Task: estimate the r2SCAN result for a (010) slab of Co₃Ni₈ (space group No. 12) (top layer Co₃Ni₈, then Co₃Ni₈).
Answer: work function Φ 4.79 eV

Q: What does HSE06 give for Si substituting for Y adjacent to Al substituting for Y in bixbyite yttrium(III) oxide (remark: the host may rearrange around Al_Y–Si_Y(+3))?
A: The net magnetic moment of the defect with charge +3 is 2 μ_B.

Task: estimate the r2SCAN with HSE06 band edges result for Ba vacancy in Ba2Ge (space group Pnma) (site 4c at 0.02 0.25 0.17).
Answer: trap level E_t − E_v (0/-1) 0.01 eV, trap depth E_c − E_t (0/-1) 0.31 eV, trap level E_t − E_v (-1/-2) 0.02 eV and trap depth E_c − E_t (-1/-2) 0.29 eV

Task: estimate the r2SCAN with HSE06 band edges result for an O vacancy in ZnPt₃O₆ (space group No. 65) (site 8p at 0.21 0.37 0) (remark: further charges may be stable).
Answer: E_ZPL (electron capture, initial charge 0) 0.72 eV, Franck–Condon shift for electron capture at charge 0 0.18 eV, average phonon energy ⟨ħω⟩ for electron trapping at a defect of charge 0 44 meV, lower bound on the Huang–Rhys factor S for electron capture in charge state 0 4.1, classical NMP barrier (e⁻ capture, initial charge state 0) 0.42 eV and photoluminescence peak energy for radiative recombination of a conduction-band electron with the defect in charge state 0 0.55 eV

Task: estimate the r2SCAN+rVV10 result for a random alloy of InSb0.933N0.067 (space group F-43m).
Answer: average In–Sb bond length 2.82 Å and average In–N bond length 2.26 Å

Task: estimate the r2SCAN with HSE06 band edges result for Li substituting for Zn in chalcopyrite zinc silicon arsenide (in the growth that favours it most).
Answer: formation energy (E_F = E_g/2) 0.05 eV

Q: What does r2SCAN give for a (210) slab of ZrMoGe (space group No. 62) (top layer Ge, then Zr)?
A: The surface energy per unit area is 1.94 J m⁻².

Task: estimate the r2SCAN+rVV10 result for ReBr3 (space group R-3m).
Answer: distance to the convex hull 0.0 meV/atom, cohesive energy per atom 3.55 eV per atom, ρ_calc 5.93 g/cm^3 and spin-orbit-corrected formation energy per atom -0.421 eV per atom
Experiment gives ReBr3 (monoclinic) a density of 6.1 g/cm³ (298 K). Experiment gives ReBr3 (phase not stated) a cohesive energy of 3.33 eV per atom (heats of formation) and a formation enthalpy of -167 kJ/mol (298 K).

Task: estimate the r2SCAN result for a (011) slab of Ru₇IrO₁₆ (space group No. 71) (top layer a half layer of Ru, then O, RuO₂, O, Ru, O, RuO₂, O, Ru, O and IrO₂).
Answer: work function Φ 4.99 eV

Q: What does r2SCAN give for a (110) slab of plutonium hexaboride (space group No. 221) (top layer a half layer of PuB₂, then 2 B)?
A: The surface energy per unit area is 2.02 J m⁻².

Q: What does r2SCAN give for a neutral C vacancy in Ti₂GaC MAX phase (C-rich)?
A: The defect formation energy is 3.40 eV.

Task: estimate the r2SCAN+rVV10 with HSE06 band edges result for F substituting for S in K₂AgSbS₄ (space group No. 34) (site 4c at 0.04 0.8 0.32, in the growth that favours it most).
Answer: formation energy (E_F = E_g/2) 0.91 eV

Q: What does r2SCAN give for a dilute P dopant in Co₂FeAl (space group No. 225) (remark: it replaces Al)?
A: The enthalpy of solution at saturation is -0.19 eV and the volume change is -1.7 Å³ per solute atom.

Q: What does r2SCAN+rVV10 give for HfHTeCl (space group No. 160)?
A: The distance to the convex hull is 0.0 meV/atom, the cohesive energy per atom is 4.42 eV per atom, the ρ_calc is 7.23 g/cm^3 and the spin-orbit-corrected formation energy per atom is -1.204 eV per atom.

Q: What does HSE06 give for Ba on Hf's site next to Lu on Hf's site in monoclinic HfO2 (space group P21/c) (remark: the host may rearrange around Ba_Hf–Lu_Hf(-1); the host may rearrange around Ba_Hf(0))?
A: The binding energy E_b for Ba_Hf× + Lu_Hf′ -> (Ba_Hf–Lu_Hf)′ (energy cost of separating the pair) is 0.31 eV.

Q: What does HSE06 give for Sb vacancy in RhSbP (space group P21/c)?
A: The trap level E_t − E_v (0/-1) is 0.46 eV and the trap depth E_c − E_t (0/-1) is 0.27 eV.